crystal, space group, functional, remark, result
monoclinic Sr₂LaAl₂Sb₄, C2/m, r²SCAN+rVV10, "metallic, and in good metals electrons carry most of the heat", K/μ 2.35; longitudinal sound velocity vL 3.49 km s⁻¹; transverse sound velocity 1.82 km s⁻¹; mean sound speed 2.03 km s⁻¹; Debye temperature (ΘD) 193 K; minimum lattice thermal conductivity κ_min 0.40 W/m·K
Zn(BF4)F, C2/c, r2SCAN meta-GGA, -, modulus of elasticity in shear 19.4 GPa; modulus of elasticity in tension 48.7 GPa; Poisson's ratio σ 0.25; volumetric mass density 3.40 g/cm3; inverse volume compressibility 24.9 GPa; universal elastic anisotropy (AU) 3.1
C8H11Cl2N3O4, P-1, HSE06 hybrid DFT, -, theoretical bandgap energy 4.79 eV
HfRh5Al4, P4/mmm, r2SCAN meta-GGA, -, Rh–Al nearest-neighbor distance 2.56 angstrom; Hf–Rh nearest-neighbor distance 2.84 angstrom
Zr4CuGe, P4/mcc, r2SCAN meta-GGA, -, electric field gradient Vzz at Zr 6.80 ×10²¹ V/m²; asymmetry parameter of the electric field gradient at Zr 0.09; Zr quadrupolar coupling constant CQ (absolute value) 28.9 MHz; Zr NQR frequency ν_NQR (highest line) 8.66 MHz; electric field gradient Vzz at Cu 3.22 ×10²¹ V/m²; asymmetry parameter of the electric field gradient at Cu 0.00
orthorhombic Ti₂TaAl₃, Cmmm, r2SCAN meta-GGA, -, modulus of elasticity in shear 82.5 GPa; modulus of elasticity in tension 206 GPa; Poisson's ratio σ 0.25; volumetric mass density 6.13 g/cm3; inverse volume compressibility 136 GPa; universal elastic anisotropy (AU) 1.5
La3FeGaS7, P63, r2SCAN meta-GGA, -, mean Bader basin volume V_Bader of La 20.8 Å³; mean Bader basin volume V_Bader of Fe 10.9 Å³; mean Bader basin volume V_Bader of Ga 11.8 Å³; mean Bader basin volume V_Bader of S 27.0 Å³
orthorhombic Ca₈Zn₂Sn, Imm2, r2SCAN meta-GGA, -, electric field gradient Vzz at Zn 1.56 ×10²¹ V/m²; asymmetry parameter of the electric field gradient at Zn 0.05; Zn quadrupolar coupling constant CQ (absolute value) 4.61 MHz; Zn NQR frequency ν_NQR (highest line) 1.38 MHz; electric field gradient Vzz at Sn -3.22 ×10²¹ V/m²; asymmetry parameter of the electric field gradient at Sn 0.44
Y2OSe2, Ibam, r2SCAN meta-GGA, -, b-axis electron effective mass 0.30 m₀; electron effective mass along the c axis 0.34 m₀; conduction-band effective mass along a 1.0 m₀
tetragonal MgNb₃Ru₄, I4/mmm, r2SCAN meta-GGA, -, formation enthalpy -0.37 eV/atom
orthorhombic Fe₂Ge₃, Pcca, r2SCAN meta-GGA, -, maximum integrated spin magnetization within an atomic sphere 1.82 Bohr magnetons; relative energy of the lowest-lying non-altermagnetic spin structure (lowest altermagnet taken as zero) -132 meV per magnetic atom
orthorhombic TiAlB₄, Immm, r2SCAN meta-GGA, -, electric field gradient Vzz at Ti -1.24 ×10²¹ V/m²; asymmetry parameter of the electric field gradient at Ti 0.37; Ti quadrupolar coupling constant CQ (absolute value) 7.41 MHz; Ti NQR frequency ν_NQR (highest line) 1.56 MHz; electric field gradient Vzz at Al 1.27 ×10²¹ V/m²; asymmetry parameter of the electric field gradient at Al 0.70
monoclinic Hf₂ZrPd₄As₄, Pm, r2SCAN meta-GGA, -, electronic DOS at the Fermi energy 0.087 per eV per atom
Y3Fe6Co2Ni, R-3m, r2SCAN meta-GGA, -, atomic volume 15.5 A^3/atom
cubic MnTh₆Cl₁₅, Im3̄m, r²SCAN+rVV10, -, Mn–Th nearest-neighbor distance 2.72 angstrom; Th–Cl nearest-neighbor distance 2.79 angstrom
monoclinic Cs₃PrPm₂S₆, C2/m, r²SCAN+rVV10, -, Pm–S nearest-neighbor distance 2.85 angstrom; Pr–S nearest-neighbor distance 2.88 angstrom; Cs–S nearest-neighbor distance 3.47 angstrom